DFT results

compound & symmetry & case & theory & remark & result \\
\hline
ordered Rb$_{0.5}$Li$_{0.5}$BiSe$_{2}$ & Cmcm, orthorhombic & - & r2SCAN+rVV10 & - & number of 4p electrons per rubidium atom in filled states 6.0; occupied Rb 4p band centre relative to the VBM -10.41 eV; number of 6s electrons per bismuth atom in filled states 2.0; occupied Bi 6s band centre relative to the VBM -10.19 eV; number of 6p electrons per bismuth atom in filled states 2.3; number of 4p electrons per selenium atom in filled states 4.8 \\
B3N3H6Cl6 & Pnma & - & r2SCAN+rVV10 & - & electron effective mass m$_{n}$* (density of states) 0.89 m₀; effective density of states at the conduction band edge at 300 K 2.1e+19 cm^-3; energy difference between the first and second conduction bands 0.00 eV; m$_{h}$ 7.5 m₀; effective hole mass for density of states calculations 7.3 m₀; effective DOS N$_{v}$ (T = 300 K) 5e+20 cm^-3 \\
BiF5 & C2/c & - & r2SCAN+rVV10 & - & avg. Bader vol. (Bi) 11.9 Å^3; avg. Bader vol. (F) 14.7 Å^3 \\
Mg3Nb2O8 & Cmce & - & r²SCAN & - & stiffness matrix element C$_{44}$ 55.6 GPa; stiffness matrix element C$_{55}$ 81.9 GPa; stiffness matrix element C$_{66}$ 47.5 GPa \\
AlPt$_{5}$Pd$_{2}$ & Pbam, orthorhombic & - & r²SCAN & - & avg. Bader vol. (Pd) 14.5 Å^3; avg. Bader vol. (Pt) 17.0 Å^3; avg. Bader vol. (Al) 5.3 Å^3 \\
ZrCuSn & Pnma & - & r²SCAN & - & number of 5p electrons per tin atom in filled states 3.2; occupied Sn 5p band center relative to the Fermi level -3.28 eV \\
Mg3RhPt2 & P-3m1 & - & r²SCAN & - & mean net atomic charge of Mg from Bader analysis 1.61 e; mean net atomic charge of Rh from Bader analysis -1.27 e; mean net atomic charge of Pt from Bader analysis -1.79 e \\
MnLuRbTe$_{3}$ & Cmcm, orthorhombic & - & r2SCAN+rVV10 & - & occupied Mn 3d band centre relative to the VBM -2.88 eV; number of 5s electrons per tellurium atom in filled states 1.8; occupied Te 5s band centre relative to the VBM -10.41 eV; number of 5p electrons per tellurium atom in filled states 4.8; occupied Te 5p band centre relative to the VBM -1.93 eV \\
ZrP$_{2}$S$_{8}$ & P$\bar{4}$n2, tetragonal & - & r2SCAN+rVV10 & - & effective mass of electrons 2.40 m₀ \\
NpLi$_{6}$RbO$_{6}$ & R$\bar{3}$m, rhombohedral & Mössbauer hyperfine parameters of 237Np & r²SCAN & - & chemical isomer shift of neptunium with respect to NpAl$_{2}$ -38 mm/s \\
Y2Rh5AgB2 & P4/mbm & - & r²SCAN & - & electric field gradient V$_{zz}$ at Y 8.32 ×10²¹ V/m²; asymmetry parameter η of the Y EFG tensor 0.57; electric field gradient V$_{zz}$ at Ag -0.53 ×10²¹ V/m²; asymmetry parameter η of the Ag EFG tensor 0.00; electric field gradient V$_{zz}$ at B 0.46 ×10²¹ V/m²; asymmetry parameter η of the B EFG tensor 0.57 \\
NpCaK$_{2}$Te$_{4}$ & P2/m, monoclinic & - & r2SCAN+rVV10 & - & formation energy from the elements -1.44 eV/atom \\
ScY$_{3}$O$_{6}$ & R$\bar{3}$, rhombohedral & - & r²SCAN & - & hole effective mass m$_{h}$* in the (001) plane 4.9 m₀; effective mass of holes in the c direction 9.7 m₀ \\
Pd5Pt2Cu5 & C2/m & - & r²SCAN & - & density of electronic states at ε$_{F}$ 0.73 per eV per atom \\
Ba2MgNiIn6 & R-3m & - & r²SCAN & - & electric field gradient V$_{zz}$ at Ba -1.95 ×10²¹ V/m²; asymmetry parameter η of the Ba EFG tensor 0.00; magnitude of C$_{Q}$(Ba) 11.1 MHz; Ba NQR frequency ν$_{NQR}$ (highest line) 5.57 MHz; electric field gradient V$_{zz}$ at Mg -0.04 ×10²¹ V/m²; electric field gradient V$_{zz}$ at Ni -1.11 ×10²¹ V/m² \\
Ag$_{2}$BaSiSeS$_{3}$ & P1, triclinic & - & r2SCAN shifted to the HSE06 gap & - & refractive index n (λ → ∞) 2.39; electronic part of the relative permittivity (ε$_{el}$) 5.73; refractive index at 589 nm 2.54; birefringence in the long-wavelength limit 0.126; optical anisotropy Δn (589 nm) 0.140; photon energy at which the direct absorption coefficient reaches 1 μm⁻¹ 3.10 eV \\
C10H15N3O2 & P2/c & - & r2SCAN+rVV10 & - & G-modulus 3.8 GPa; Young's modulus 10.4 GPa; lateral contraction ratio ν 0.37; theoretical density 1.40 g cm⁻³; bulk modulus (K) 12.3 GPa; universal elastic anisotropy index 4.0 \\
GaNbSb & P4/nmm, tetragonal & - & r²SCAN & - & NN Ga–Ga separation 2.63 Å; nearest-neighbour bond length d(Nb–Ga) 2.83 Å; nearest-neighbour bond length d(Nb–Sb) 2.84 Å \\
C12H18Cl4N2OZn & P-1 & - & r2SCAN+rVV10 & - & energy spacing of the two uppermost valence bands 0.04 eV \\
ordered Hf$_{0.5}$Zr$_{0.5}$Au$_{2}$ & P4/mmm, tetragonal & - & r²SCAN & elastically unstable & theoretical density 15.8 g cm⁻³ \\
Cu$_{3}$AgF$_{6}$ & C2/m, monoclinic & - & r2SCAN+U & - & number of 4d electrons per silver atom in filled states 9.9; occupied Ag 4d band centre relative to the VBM -2.33 eV; number of 3d electrons per copper atom in filled states 9.4; occupied Cu 3d band centre relative to the VBM -3.56 eV; number of 2p electrons per fluorine atom in filled states 5.7; occupied F 2p band centre relative to the VBM -5.51 eV \\
ZrAu$_{2}$RbCsTe$_{4}$ & P2, monoclinic & - & HSE06 & - & calculated VBM–CBM gap 1.82 eV \\
AlZn$_{4}$Ag$_{3}$Sr$_{2}$ & P$\bar{4}$m2, tetragonal & - & r²SCAN & - & density of electronic states at ε$_{F}$ 0.52 per eV per atom \\
CuPd$_{3}$Ca$_{2}$As$_{4}$ & P$\bar{4}$m2, tetragonal & - & r²SCAN & - & K$_{0}$ 98 GPa \\